Pt3Au (space group Pm-3m) by PBEsol => ρ_calc 20.85 g/cm³, mean nearest-neighbour distance 2.803 Å, length of lattice vector a 3.964 Å, average distance between Pt and its 12 nearest neighbours 2.803 Å, average distance between Au and its 12 nearest neighbours 2.803 Å
ordered Cd0.5Zn0.5Sn0.5Ge0.5O3 (space group R3) by PBE => ρ_calc 6.088 g/cm³, mean nearest-neighbour distance 1.953 Å, length of lattice vector a 5.317 Å, c-axis lattice parameter 15.54 Å, average distance between Sn and its 6 nearest neighbours 2.097 Å, average distance between Ge and its 6 nearest neighbours 1.953 Å